Simulation summary

Crystal & Space group & Case & Theory & Remark & Result \\
\hline
Ir & Fm-3m & free-standing (100) slab, 0.96 nm thick,, 5 atomic layers & RPBE on rescaled r2SCAN geometries & not checked against measurements & energy per atom relative to the bulk crystal at 0 K 0.494 eV atom⁻¹; surface excess energy based on nominal area at 0 K 2.62 J/m^2 \\
Ru (0001), bare & - & reaction SiMe3(NHSiMe3) → SiMe3* + NHSiMe3* (SiMe3(NHSiMe3) = hexamethyldisilazane), 1.01 nm² cell & r2SCAN+rVV10 & not checked against measurements & E(adsorbed products) − E(separated reactants) -2.01 eV \\
monoclinic ZrO2 & P21/c & interstitial C, charge +4 & r2SCAN & - & Bader charge of one O atom 2.9 Å from the defect center (higher value of the 2 types at that distance) -1.28 e; net atomic charge from Bader analysis for one O atom 3.1 Å from the center of the defect -1.35 e; O Bader charge (mean of 2 atoms, 3.2 Å from defect centre) -1.31 e; O Bader charge (mean of 2 atoms, 3.3 Å from defect centre) -1.35 e; net atomic charge from Bader analysis for one O atom 3.8 Å from the center of the defect -1.33 e; net atomic charge from Bader analysis for one O atom 4.4 Å from the center of the defect -1.32 e \\
gas-phase reaction Si(NMe2)3(OCH2CF3) → Si(NMe2)3 + OCH2CF3 & - & - & a collision-limit estimate on ωB97M(2)//PBE0-D3(BJ) & not checked against measurements & log₁₀ of the upper-bound high-pressure-limit rate coefficient in s⁻¹ at 200 °C -36.6; log₁₀ of the upper-bound high-pressure-limit rate coefficient in s⁻¹ at 300 °C -26.5; log₁₀ of the upper-bound high-pressure-limit rate coefficient in s⁻¹ at 400 °C -19.4 \\
process TiOCl2(g) + e⁻ → TiCl2(g) + O⁺(g) + 2e⁻ & - & - & r2SCAN-D4//ωB97X-D3(BJ) & not checked against measurements & thermochemical threshold Eth(0 K) 20.54 eV \\
zinc-blende AlP & - & interstitial silicon atom, charge +2 & r2SCAN + T-matrix & not checked against measurements; the defect's scattering is probably a little low; a weak resonance can come from the cell's size; rough, as an atom is too loosely held to be harmonic & phonon frequency at the scattering resonance 1.3 THz \\
the gas-phase reaction Ir(Me-amd)(CO)2 → Ir(Me-amd)(CO) + CO & - & Me-amd: N,N'-dimethylacetamidinate & ωB97M-V//PBE0-D3(BJ) & not checked against measurements & heat of reaction, ΔH, at 298 K 263.0 kJ mol⁻¹ \\
non-polar orthorhombic (Pbcn) HfO2 with La on 6.25% of the cation sites and compensating vacancies on 1.56% of the O sites & - & stress-free, one quasi-random Hf30La2O63 cell & HSE06 on r2SCAN+rVV10 geometries & not checked against measurements & computed VBM–CBM gap (counting any defect levels) 4.9 eV \\
β-Si3N4(0001) slab carrying 6.0 OH and 6.0 NH surface groups per nm² & - & reaction Ru(acac)2(CO)2 → Ru(acac)2(CO)* + CO (Ru(acac)2(CO)2 = bis(acetylacetonato)dicarbonylruthenium), 1.50 nm² cell, gas at 10 Pa & transition-state theory on rev-vdW-DF2//r2SCAN+rVV10 & this method missed its lab check on sticking probabilities; a lower path may exist; the saddle may be that of another motion; the slab has a lower form; with estimated vibrations & log10 of the surface reaction rate constant relative to the adsorbed state, k in s⁻¹, T = 250 °C -6.6 \\
ordered Hf0.5Zr0.5O2 & P-1 & gallium-for-zirconium substitution, an ordered alloy, with the pure elements as reservoirs & rev-vdW-DF2 with HSE06 band edges & not checked against measurements & formation energy with the Fermi level at midgap 6.05 eV; stable charge state q at midgap EF -1 e \\
α-quartz SiO2 & P3221 & interstitial H next to interstitial O, charge +1, C1 symmetry, atom: the defect's O, with 1 H and 1 O as neighbours & r2SCAN & - & Einstein frequency along the stiffest axis (all other atoms fixed) 885 cm-1; ν̃_E (intermediate-stiffness axis, all other atoms fixed) 686 cm-1; ν̃_E (softest axis, all other atoms fixed) 257 cm-1 \\
a-SiCN:H with 21 at.% H (modeled as Si46N32C26H28) & - & reaction Si-N + H2O → Si-OH + H-N of one molecule with one Si-N bond, at one 1.84 Å bond picked for a low transition state, with the attacked Si bonded to 1 N and 3 C, and the leaving N to 3 Si at angles of 84° and 132° to the bond & transition-state theory on r2SCAN+rVV10 & not checked against measurements; the glass is a bond-switching model; no tunnelling or back reaction & lg A at 25 °C (prefactor A in s⁻¹, incl. ZPVE contribution) 12.7; lg A at 400 °C (prefactor A in s⁻¹, incl. ZPVE contribution) 12.0; lg A at 900 °C (prefactor A in s⁻¹, incl. ZPVE contribution) 11.7 \\
fluorinated anatase TiO2(101) (10.3 F nm⁻²) & - & reaction Ti(CH3)* + F* + Al(CH3)3(g) → Ti(CH3)2* + AlF(CH3)2(g) at a top Ti atom (originally bonded to 4 O and 2 F), 1.16 nm² cell & ωB97M-V//r2SCAN+rVV10 & not checked against measurements; a state may be metastable & reaction energy of the ligand's uptake 0.41 eV \\
CuAl2 & I4/mcm & vacancy-mediated migration of chromium, on Al's site, paired with a vacancy of Al & r2SCAN & - & Bader charge on Cr at the saddle point 0.46 e; magnetic moment of Cr at the transition state 3.61 μ_B; relaxation volume ΔV_rel at the transition state -1.0 Å3; closest Cr-Cu contact in the saddle-point configuration 2.64 Å; closest Cr-Al contact in the saddle-point configuration 2.70 Å \\
amorphous form of InGaZnO4 & - & In atom (bonded to 5 O and 1 H; to 6 O without the defect; 2.32 Å from the defect) at an O vacancy holding two H (charge +2; as one H on metal and a hydroxyl; the missing O was bonded to 3 In and 1 Zn; nearest metals In at 1.8 Å, Zn at 2.0 Å, In at 2.4 Å, In at 2.6 Å and Ga at 3.5 Å) & LAK on r2SCAN geometries & such values missed their lab check, which had only other elements; a learned potential made the glass; includes a lasting rearrangement of the glass & ¹¹⁵In NMR quadrupolar coupling parameter C_Q -193 MHz \\
N-terminated rock-salt TaN(111) / hcp Ru(0001) junction & - & listed from the bottom up, matched at 3:4 surface cells, strained by up to 0.2%, each crystal's close-packed rows turned from the last one's by 30° & PBEsol + spin-orbit coupling + Landauer transport & the same calculation in r2SCAN missed its lab check on sharp joins of pure metals; an idealized interface & resistance-area product 2.05 fΩ m²; mean electron reflection probability 1 − ⟨T⟩, incident from the bottom TaN lead 76.3 %; mean electron reflectivity seen from the upper Ru 77.2 %; area-normalised Landauer conductance, G/A 0.3739 ×10¹⁵ S/m² \\
hydroxylated (-111) surface of monoclinic HfO2, bearing 2.3 terminal and 2.3 bridging OH groups per square nanometre & - & reaction O-Hf(NEtMe)3* → O-HfH(NEtMe)2* + MeN=CHMe (β-hydride elimination; following O-H* + Hf(NEtMe)4 → O-Hf(NEtMe)3* + HNEtMe; the grafted Hf is bonded to two O of the surface), 1.31 nm² cell & r2SCAN+rVV10 & not checked against measurements & overall reaction energy, products separated 2.24 eV; reaction energy to infinitely separated products (best site among those sampled) 1.97 eV; pre-desorption reaction energy (to adsorbed products) 1.71 eV; energy required to desorb the gaseous product 0.53 eV \\
tetragonal PbTiO3 & P4mm & interstitial fluorine atom & r2SCAN with HSE06 band edges & a lower state may be missing; the host's gap is unsure; the carriers probably lie mostly on the host's atoms; the guest may have taken a host atom's site & trap level Et − Ev (+1/-1) 0.80 eV; trap depth Ec − Et (+1/-1) 2.25 eV \\
surface product of Ru(CpEt)2 + O-H* → O-Ru(CpEt)* + HCpEt on a-Al2O3 with 7.2 OH sites per square nanometer & - & reaction Ru(EtCp)* + H2 → RuH(EtCp)* + H* (with that H on an atom that held the fragment), 1.11 nm² cell, gas at 10 Pa & transition-state theory on rev-vdW-DF2//r2SCAN+rVV10 & not checked against measurements; one patch of a glass that a learned potential made; the slab has a lower form & log kb (base 10, backward reaction, s⁻¹) at 250 °C 10.1 \\
gas-phase reaction PH2(OMe) → PH + MeOH & - & - & r2SCAN-D4//PBE0-D3(BJ) & not checked against measurements & ΔrH(298 K) 212.3 kJ mol⁻¹ \\
amorphous In-Ga-Zn oxide (In:Ga:Zn = 3:2:1) & - & O atom (bonded to 1 In and 2 Ga; to 1 In, 2 Ga and 1 Zn without the defect; 3.16 Å from the defect) at interstitial H (charge -1; as a hydroxyl; nearest metals Zn at 2.5 Å, Ga at 2.5 Å, In at 2.7 Å, In at 2.8 Å and Ga at 3.0 Å) & r2SCAN & not checked against measurements; a learned potential made the glass; metals trap two of the electrons, and in HSE06 such forms are almost never as stable as charge +1; without the cell's charged background, about 0.2 eV higher per unit of positive charge; with the core hole its sign may differ & O 1s binding energy shift in the initial-state approximation, relative to the O mean in the pristine film 0.06 eV; initial-state chemical shift of the O 1s XPS binding energy from the same atom's defect-free value -0.07 eV \\
PF2O* → PF2* + O* on Co(0001) & - & - & r2SCAN+rVV10//rev-vdW-DF2 & the same calculation in rev-vdW-DF2 missed its lab check & forward activation barrier from the adsorbed reactant 1.26 eV \\
the reaction Ti(cyclo[CCHCHCHCH])Cl3* → TiCl3* + cyclo[CCHCHCHCH]* on Si-terminated TiSi(210) (axes b < c < a) & - & - & harmonic transition-state theory on r2SCAN+rVV10//rev-vdW-DF2 & the same calculation in rev-vdW-DF2 missed its lab check on barriers & log10 of the reverse reaction rate per site in s⁻¹ at unit coverages and 300 °C 10.1 \\
layered hexagonal (held flat) AlN with Mg on 8.33% of the cation sites and Ti on 8.33% of the cation sites & - & clamped to the wurtzite phase's (0001) plane at -3% biaxial strain, one quasi-random Al40Mg4Ti4N48 cell & PBEsol & not checked against measurements & relative energy with respect to the wurtzite film 526.2 meV per formula unit \\